Calculated properties

We ran r²SCAN+rVV10 on a regular Si–O bond near the interface in a HfO2/SiO2/Si(110) stack (1.0 Å into the amorphous SiO2 from interface 1, the upper (110) face of Si against SiO2, total charge 0, reaction: among the atoms of Si-O + H2O, a step that breaks O-H and forms O-H, O-Hf and Si-O) (remark: one path at one site in one model; a more direct path may be much lower; may include a change elsewhere in the stack; not checked against measurements) and found that its energy barrier from the initial state to the transition state is 0.69 eV and its back-reaction barrier, Eb,rev is 0.36 eV. When a near-interface V_O at Si(001)/SiO2, interface model 3 (0.9 Å into the Si from interface 1, total charge 0, reaction: Si-Si + H2 → Si-H + H-Si) is calculated with HSE06 (remark: one path at one site in one model; not checked against measurements), the energy barrier from the initial state to the transition state is 1.48 eV, the back-reaction barrier, Eb,rev is 2.07 eV and the energy change of the reaction (products minus reactants) is -0.59 eV. When an interface-adjacent O vacancy for o-HfO2(100) on a-SiO2 (3.0 Å into the orthorhombic HfO2 from interface 1, total charge 0, reaction: among the atoms of the O vacancy + H2, a step that breaks Hf-H and forms Hf-H and Hf-H) is calculated with RPBE (remark: one path at one site in one model; a more direct path may be much lower; the start was held apart, and is no minimum; a doubtful saddle; no saddle lies above both ends; not checked against measurements), the energy barrier from the initial state to the transition state is 0.00 eV. When a near-interface V_O for SiO2 on polar 4H-SiC faces, model 3 (1.9 Å into the amorphous SiO2 from interface 1, the Si face, (0001), of 4H-SiC against SiO2, total charge 0, reaction: Si-Si + H2 → Si-H + H-Si) is calculated with RPBE (remark: one path at one site in one model; the reactants have a lower arrangement; not checked against measurements), the energy barrier from the initial state to the transition state is 1.75 eV and the energy change of the reaction (products minus reactants) is -0.53 eV.